First-principles data

We ran r2SCAN on orthorhombic RhNdSi2(010) surface (space group Cmcm) (outermost layer Si, subsurface Nd) and found that its half the trace of the surface stress tensor (tensile positive) is 0.3 N/m.
When orthorhombic AlPtPr(101) surface (space group Pnma) (outermost layer Pr, subsurface Pt) is calculated with r2SCAN, the half the trace of the surface stress tensor (tensile positive) is 2.0 N/m.
When the (10-14) surface of Hf2GaN (space group R-3m) (ending in Hf over GaN) is calculated with r2SCAN, the half the trace of the surface stress tensor (tensile positive) is 4.1 N/m.
We ran r2SCAN on cubic ReYbSr2O6(111) surface (space group Fm-3m) (outermost layer half a layer of Yb, subsurface SrO3) and found that its half the trace of the surface stress tensor (tensile positive) is 1.5 N/m.
When the (001) surface of SmPdSn (space group Pnma) (ending in PdSn over Sm) is calculated with r2SCAN, the half the trace of the surface stress tensor (tensile positive) is 1.4 N/m.
When the (100) surface of monoclinic V3S4 (trivanadium tetrasulfide) (space group C2/m) (outermost layer half a layer of V, subsurface S) is calculated with r2SCAN, the half the trace of the surface stress tensor (tensile positive) is -0.4 N/m.
When hexagonal CuHoSi(0001) surface (space group P63/mmc) (outermost layer half a layer of Ho, subsurface CuSi) is calculated with r2SCAN, the half the trace of the surface stress tensor (tensile positive) is 0.2 N/m.
When low-temperature Ir2LaSi2(101) surface (outermost layer Si, subsurface Ir) is calculated with r2SCAN, the half the trace of the surface stress tensor (tensile positive) is 1.4 N/m.
When antiperovskite Pt3SrP(201) surface (outermost layer P, subsurface Pt) is calculated with r2SCAN, the half the trace of the surface stress tensor (tensile positive) is 1.7 N/m.
We ran r2SCAN+rVV10 on monoclinic Al4P6S18(201) surface (space group C2) (outermost layer 2 S (out of 3 S), subsurface P, 3 S, Al, S (out of 3 S) and P) and found that its half the trace of the surface stress tensor (tensile positive) is 0.0 N/m.
When monoclinic CeKGeSe4(10-1) surface (space group P21) (outermost layer Ce, subsurface Se) is calculated with r2SCAN+rVV10, the half the trace of the surface stress tensor (tensile positive) is -0.1 N/m.
When tetragonal Al8Cu4Ca(110) surface (space group I4/mmm) (outermost layer half a layer of CaCu2, subsurface 2 Al) is calculated with r2SCAN, the half the trace of the surface stress tensor (tensile positive) is 1.1 N/m.
We ran r2SCAN on the (001) surface of orthorhombic NiBi (nickel bismuthide) (space group Cmcm) (outermost layer half a layer of NiBi, subsurface NiBi) and found that its half the trace of the surface stress tensor (tensile positive) is 1.5 N/m.
We ran r2SCAN on hcp holmium(10-10) surface (outermost layer Ho, subsurface Ho) and found that its half the trace of the surface stress tensor (tensile positive) is 0.8 N/m.
We ran r2SCAN+rVV10 on pyrite-type manganese ditelluride(210) surface (outermost layer half a layer of Mn, subsurface Te) and found that its half the trace of the surface stress tensor (tensile positive) is 0.8 N/m.
When cubic AuCu4Tb(100) surface (space group F-43m) (outermost layer half a layer of Au, subsurface 2 Cu) is calculated with r2SCAN, the half the trace of the surface stress tensor (tensile positive) is 0.8 N/m.
We ran r2SCAN on ThCr2Si2-type Co2SrSi2(001) surface (outermost layer half a layer of Sr, subsurface Si) and found that its half the trace of the surface stress tensor (tensile positive) is 1.3 N/m.
When the (210) surface of cubic NdN (neodymium nitride) (space group Fm-3m) (outermost layer half a layer of NdN, subsurface NdN) is calculated with r2SCAN (remark: 4f levels left out), the half the trace of the surface stress tensor (tensile positive) is 1.1 N/m.
When the (10-11) surface of YNb6Sn6 (space group P6/mmm) (ending in 2 Sn over 3 Nb) is calculated with r2SCAN, the half the trace of the surface stress tensor (tensile positive) is 2.1 N/m.
We ran r2SCAN on cubic CuRh2Ge(100) surface (space group Fm-3m) (outermost layer half a layer of Rh, subsurface CuGe) and found that its half the trace of the surface stress tensor (tensile positive) is 2.8 N/m.
When cubic InZnCaSr(100) surface (space group F-43m) (outermost layer half a layer of SrCa, subsurface ZnIn) is calculated with r2SCAN, the half the trace of the surface stress tensor (tensile positive) is 1.2 N/m.
We ran r2SCAN on hexagonal NiCeAs(0001) surface (space group P-6m2) (outermost layer half a layer of Ce, subsurface NiAs) and found that its half the trace of the surface stress tensor (tensile positive) is -0.6 N/m.
We ran r2SCAN on the (110) surface of NbAu (space group Cmme) (ending in half a plane of NbAu over NbAu) and found that its half the trace of the surface stress tensor (tensile positive) is 2.4 N/m.
We ran r2SCAN on orthorhombic CoSmSi2(110) surface (space group Cmcm) (outermost layer Sm, subsurface Si) and found that its half the trace of the surface stress tensor (tensile positive) is 1.6 N/m.